Calculated properties

CuAgCdGeSe2Te2 (P1); HSE06; lattice constant a 6.082 Å; lattice constant b 6.099 Å; lattice constant c 7.325 Å; density 5.784 g/cm³; mean distance to the nearest neighbour 2.521 Å; mean distance from Ag to its 4 nearest neighbours 2.708 Å
Cd4Zn3S7 (Imm2), selenium substituting for sulfur (Se_S) (site 1 of 7), 14.3% Se-doped; HSE06; lattice constant a 4.024 Å; lattice constant b 4.037 Å; lattice constant c 40.43 Å; mean distance from the doped site to its 4 nearest neighbours 2.544 Å; change in volume per atom 2.021 %
delta-MoN (P63mc); r²SCAN; lattice constant a 5.735 Å; lattice constant c 5.642 Å; vs observed: a = 5.725, c = 5.608 Å (hexagonal, N superlattice)
PoI4 (P-1), bromine substituting for iodine (Br_I) (2-fold site), on 1 of 24 sublattice sites; r2SCAN+D3(BJ); lattice constant a 7.401 Å; lattice constant b 8.067 Å; lattice constant c 8.083 Å; mean distance from the doped site to its 2 nearest neighbours 2.975 Å; change in volume per atom -0.648 %
rock-salt MgO, platinum substituting for magnesium (Pt_Mg), on 1 of 27 sublattice sites; r²SCAN; lattice constant a 4.226 Å; mean distance from the doped site to its 6 nearest neighbours 2.238 Å; change in volume per atom 1.549 %
Cd3STe2 (P1), phosphorus substituting for tellurium (P_Te) (site 1 of 4), on 1 of 8 sublattice sites; r²SCAN; lattice constant a 4.415 Å; lattice constant b 7.720 Å; lattice constant c 11.64 Å; mean distance from the doped site to its 4 nearest neighbours 2.511 Å; change in volume per atom -3.028 %
VWMoMn (F-43m), niobium substituting for vanadium (Nb_V), on 1 of 8 sublattice sites; r²SCAN; lattice constant a 6.062 Å; mean distance from the doped site to its 8 nearest neighbours 2.658 Å; change in volume per atom 1.116 %
FeCo5 (R32); r²SCAN; lattice constant a 4.285 Å; lattice constant c 12.28 Å
Co2CuSn4 (C2/m); r²SCAN; lattice constant a 7.123 Å; lattice constant b 4.108 Å; lattice constant c 9.113 Å; density 8.463 g/cm³; mean distance to the nearest neighbour 2.571 Å; mean distance from Cu to its 8 nearest neighbours 2.687 Å
HfNbTi2O8 (Pmm2); r²SCAN; lattice constant a 3.896 Å; lattice constant b 3.905 Å; lattice constant c 9.829 Å
β-Al2TiO5 (Cmcm), selenium substituting for oxygen (Se_O) (next to 2 Al and 1 Ti), on 1 of 30 sublattice sites; HSE06; lattice constant a 3.465 Å; lattice constant b 9.650 Å; lattice constant c 10.21 Å; mean distance from the doped site to its 3 nearest neighbours 2.353 Å; change in volume per atom 5.448 %
Ga4Al19InP12Sb12 (Cm); HSE06; lattice constant a 11.62 Å; lattice constant b 16.47 Å; lattice constant c 13.67 Å
CuAu-ordered CuInS2 (P-4m2), bismuth substituting for indium (Bi_In), on 1 of 8 sublattice sites; r²SCAN; lattice constant a 3.962 Å; lattice constant c 5.502 Å; mean distance from the doped site to its 4 nearest neighbours 2.698 Å; change in volume per atom 1.791 %
FeCo9 (P-6m2); GGA-PBEsol; lattice constant a 2.454 Å; lattice constant c 19.99 Å
Mg3Cd3STe5 (P3m1); r²SCAN; lattice constant a 4.524 Å; lattice constant c 22.18 Å
CsCaBr3 (Cmcm), thallium substituting for cesium (Tl_Cs), on 1 of 6 sublattice sites; r²SCAN; lattice constant a 4.325 Å; lattice constant b 14.82 Å; lattice constant c 11.17 Å; mean distance from the doped site to its 8 nearest neighbours 3.599 Å; change in volume per atom -1.119 %